Calculations on tetragonal BaCdBiF (barium cadmium bismuth fluoride) in #129 with GW (G₀W₀@PBE) yield a calculated band-gap energy of 0.67 eV.